TiSi$_2$ (#70), B bound to the Ti vacancy, B coordinated by 4 Si and 2 Ti | r²SCAN (remark: not checked against measurements) | interstitial B–vacancy binding energy without zero-point correction (positive = attractive) 0.34 eV | binding energy E$_b$ between the vacancy and the B interstitial (zero-point vibrations included, positive if binding is favourable) 0.34 eV
Al (#225), isolated 1.15 nm thick (111) slab, slab of 5 atomic layers, ordered H adlayer (7.3 atoms/nm²) on the top surface, 300 K, transport along [1$\bar{2}$1] | RPBE on rescaled r2SCAN geometries (remark: not checked against measurements) | ballistic-limit G/W 15.5 G₀/nm | conductance per unit cross-section in the ballistic limit 1.03 ×10¹⁵ S/m² | ballistic conductance per area normalized to the bulk value 0.692 | ratio of electrical conductivity to that of the bulk for a common constant relaxation time 0.444 | ballistic conductance relative to the clean film along the same crystal direction 0.746
amorphous multicomponent oxide with In, Ga and Zn cations in a mole ratio of 1:3:2, O atom (bonded to 2 Ga and 1 Zn; 3.74 Å from the defect) at an O vacancy (charge +2; the missing O was bonded to 1 Ga and 2 Zn; nearest metals Zn at 2.4 Å, Zn at 2.6 Å, Ga at 2.8 Å, Ga at 3.4 Å and Ga at 3.4 Å) | r²SCAN (remark: not checked against measurements; a learned potential made the glass; without the cell's charged background, about 0.2 eV higher per unit of positive charge; with the core hole its sign may differ) | initial-state O 1s core-level shift (CLS) from the mean O binding energy in the defect-free film 0.35 eV | initial-state O 1s core-level shift (CLS) from the same atom's binding energy in the pristine structure 0.08 eV
polar orthorhombic Pca2_1 phase of ZrO$_2$ with 12.5% of its cations replaced by Al plane by plane in adjacent planes normal to its a axis and 3.12% of its O sites vacant for charge compensation, zero stress, Zr$_{28}$Al$_4$O$_{62}$ supercell, single domain, axis 1 ∥ long axis, axis 3 ∥ P (fluorite reference) | r2SCAN+rVV10 (remark: not checked against measurements; the polar phase is strongly distorted) | stress-form piezoelectric constant (e33) -1.51 C m⁻² | stress-form piezoelectric constant (e31) 0.12 C m⁻² | stress-form piezoelectric constant (e32) -2.52 C m⁻² | stress-form piezoelectric constant (e15) 0.02 C m⁻² | stress-form piezoelectric constant (e24) 1.11 C m⁻²
CH3C(CH2)CH3 adsorbed on Ir(111) | rev-vdW-DF2 | adsorption zero-point energy difference, adsorbed minus free state 0.02 eV | net Bader charge of the adsorbate -0.09 e | ΔWF on adsorption, 1.03 nm² per adsorbate -0.65 eV | largest harmonic frequency of the adsorbed species 3003 cm⁻¹
wurtzite GaN (P63mc), Cl on N's site, charge +2, C3v symmetry, atom: the defect's Cl, with 4 Ga as neighbours | r²SCAN | Einstein frequency along the stiffest axis (all other atoms fixed) 273 cm⁻¹ | middle principal Einstein frequency of the atom with the rest of the lattice held fixed 268 cm⁻¹ | single-atom vibrational frequency in the softest direction with all other atoms frozen 267 cm⁻¹ | highest local vibrational mode (LVM) frequency with only this atom allowed to move (72-site supercell, single-k-point sampling) 279 cm⁻¹
gaseous ReO2Me, name: methyldioxorhenium | ωB97M-V//ωB97X-D3(BJ) | electronic energy difference (triplet minus singlet) 0.17 eV
nitrided GeO2 on Ge(001), mean line of the regular O atoms inside the amorphous GeO2 in a stack | HSE06 ΔSCF (remark: one small model of the interface) | O 1s binding energy relative to the Ge valence band maximum, calibrated to one experimental peak 531.30 eV
amorphous multicomponent oxide with In, Ga and Zn cations in a mole ratio of 3:1:2, O atom (bonded to 4 Zn; 3.00 Å from the defect) at interstitial H (charge -1; as a hydroxyl; nearest metals Zn at 2.4 Å, Zn at 2.4 Å, Zn at 2.5 Å, In at 2.8 Å and In at 2.9 Å) | r²SCAN (remark: not checked against measurements; a learned potential made the glass; metals trap two of the electrons, and in HSE06 such forms are almost never as stable as charge +1; without the cell's charged background, about 0.2 eV higher per unit of positive charge; with the core hole its sign may differ) | initial-state O 1s core-level shift (CLS) from the mean O binding energy in the defect-free film 0.06 eV | initial-state O 1s core-level shift (CLS) from the same atom's binding energy in the pristine structure 0.10 eV
β-Si$_3$N$_4$, interstitial tantalum, charge +3, spin 1, about S6 symmetry, nucleus: Si with 4 N at 1.73 to 1.75 Å, 5.77 Å from the atom with the most spin, mean of 6 alike | DD-PBE0 on HSE06 geometries | Voronoi spin population of the atom 0.000 electrons
formation of NH* and OH* from NH$_2$* and O* on Ni-terminated δ-Ni$_2$Si(100), axes chosen so that b < a < c | optB88-vdW//rev-vdW-DF2 (remark: not checked against measurements) | ΔE$_r$ (each adsorbed species calculated separately) 0.50 eV
a-InGaZnO$_4$ (cooling rate 3 K/ps), O atom (bonded to 1 In, 1 Ga and 1 Zn; 3.08 Å from the defect) at an O vacancy (charge +2; the missing O was bonded to 2 In and 2 Ga; nearest metals Ga at 2.0 Å, Ga at 2.3 Å, In at 2.5 Å, In at 2.5 Å and Ga at 3.0 Å) | LAK on r2SCAN geometries (remark: such values missed their lab check; a learned potential made the glass) | ¹⁷O quadrupole coupling C_Q (eQV_zz/h) 4.76 MHz
BiF(H$_2$O)$_7$²⁺ + F⁻ = BiF$_2$(H$_2$O)$_5$⁺ + 2 H$_2$O (aqueous) | DLPNO-CCSD(T)/CBS//B3LYP-D4 plus ωB97M-V/SMD solvation with no outer waters (remark: the same calculation in ωB97M-V/SMD missed its lab check; the method's mean absolute error on like measurements is 9.5 log units) | log10 of the stability constant at 25 °C 22.1
a free-standing (110) film of 6 cation layers cut from tetragonal (P42/nmc) Hf0.5Zr0.5O2, indexed on a 3.6 × 3.6 × 5.2 Å cell, Hf and Zr in alternate planes, with 1 × (3 O replaced by 2 N) on each face per 26 Å² cell | r2SCAN+rVV10 (remark: not checked against measurements; the film left that phase as it relaxed, and what it became depends on the search) | out-of-plane distance between metal-ion layers 1 and 2, numbered from the termination with the higher vacuum level 2.440 Å | out-of-plane distance between metal-ion layers 2 and 3, numbered from the termination with the higher vacuum level 2.611 Å | out-of-plane distance between metal-ion layers 3 and 4, numbered from the termination with the higher vacuum level 2.637 Å | out-of-plane distance between metal-ion layers 4 and 5, numbered from the termination with the higher vacuum level 2.616 Å | out-of-plane distance between metal-ion layers 5 and 6, numbered from the termination with the higher vacuum level 2.442 Å
the gas-phase dissociative electron attachment e⁻ + LaI3 → LaI2 + I⁻ | ωB97M-V//ωB97X-D3(BJ) (remark: not checked against measurements) | E$_{th}$ (thermochemical, 0 K) 0.97 eV
InAs (#216), Si substituting for In at an intrinsic stacking fault (ISF) on (111), q = +1 | r2SCAN (VASP) | Bader charge on Si at the site closest to the fault plane 1.1 e | closest silicon–arsenic contact at the position nearest the plane of the fault 2.418 Å | distance of the Si atom from its nominal position when occupying the site nearest the fault plane 0.01 Å | Q$_{Bader}$(Si), far from the fault 1.1 e | distance from Si to its nearest As neighbor in the bulk-like region far from the fault 2.420 Å | off-center displacement of Si far from the fault 0.00 Å
ScAl$_3$ (#221), interstitial chlorine | r²SCAN (remark: not checked against measurements; a host atom left its site as it relaxed; may not be converged with the cell's size) | formation energy relative to the most stable Cl site in the extreme Al-rich limit, where a native defect has zero formation energy 2.50 eV | formation energy relative to the most stable Cl site in the extreme Sc-rich limit, where a native defect has zero formation energy 2.59 eV | ΔE$_f$ relative to the most stable Cl site (midpoint chemical potentials) 2.16 eV
CH$_3$CC adspecies on the Al termination of Al$_3$Ti(110) | RPBE//rev-vdW-DF2 (remark: the same calculation in rev-vdW-DF2 missed its lab check) | formation energy ΔE$_f$ with respect to gaseous CH$_4$ and H$_2$ 4.50 eV
Si, interstitial carbon neighboring interstitial nitrogen, charge 0, Cs symmetry, local vibrational mode: the 2nd highest of 6, shared by the defect's N and C | r²SCAN | proportion of the vibrational mode's kinetic energy localised on the nitrogen of the defect 0.62 | proportion of the vibrational mode's kinetic energy localised on the carbon of the defect 0.20 | kinetic energy distribution (KED) fraction for one silicon atom 1.72 Å from the defect's nitrogen 0.07 | kinetic energy distribution (KED) fraction for one silicon atom 1.74 Å from the defect's nitrogen 0.05 | kinetic energy distribution (KED) fraction for one silicon atom 1.77 Å from the defect's nitrogen 0.04 | kinetic energy distribution (KED) fraction for one silicon atom 1.79 Å from the defect's carbon 0.03
clean TiN (100) facet, bis(ethylcyclopentadienyl)ruthenium adsorbed on a full inhibitor layer of aniline (bound by aniline → C6H6N* + ½ H2; 4.5 per nm²), less one molecule per cell,, surface cell area 1.78 nm², p = 10 Pa | transition-state theory on rev-vdW-DF2//r2SCAN+rVV10 (remark: not checked against measurements; its electronic state is in doubt; with estimated vibrations) | log10 of the equilibrium fractional coverage by the intact molecule at 250 °C, ignoring reactions -8.0
Si-F cleavage by H2O(l) in SiH$_3$-F, microsolvated by 3 additional waters, in pure water, associative channel | ωB97M-V/SMD//B3LYP-D4 (remark: this method missed its lab check; no saddle was found, so a constrained structure stands in for it) | electronic energy of TS1 (Si–O bond formation) relative to the isolated reactants -12.2 kJ mol⁻¹
gas-phase dissociative ionization e⁻ + VO(OMe) → VO + OCH3⁺ (rearranged) + 2 e⁻ | CCSD(T)//ωB97X-D3(BJ) (remark: not checked against measurements; some of this molecule's thresholds have a large triples correction) | E$_{th}$ (thermochemical, 0 K) 11.25 eV
Mo(s) formation from Mo(PF$_3$)$_6$(g) and 9 CH$_3$OH(g) with 9 CO(g), 6 PH$_3$(g) and 18 HF(g) as by-products | optB88-vdW//rev-vdW-DF2 (remark: this method missed its lab check, putting depositions too far uphill) | electronic contribution to the reaction energy 25.73 eV | Gibbs free energy of reaction at 200 °C and 1 bar partial pressure of each gas 6.74 eV | Gibbs free energy of reaction at 300 °C and 1 bar partial pressure of each gas 3.38 eV | Gibbs free energy of reaction at 400 °C and 1 bar partial pressure of each gas 0.02 eV
a 6-atom Nb cluster on Cu(111), lowest heaped or upright form | r2SCAN+rVV10 | r$_{min}$(Nb-Nb) within the cluster 2.39 Å | shortest adsorbate–Cu(surface) distance 2.54 Å | sum of the Bader charges of the cluster atoms 1.95 e | cluster-projected net spin moment, Hirshfeld scheme 0.0 Bohr magnetons | cluster/support interaction energy with the isolated cluster kept at its adsorbed geometry (positive for attraction) 13.18 eV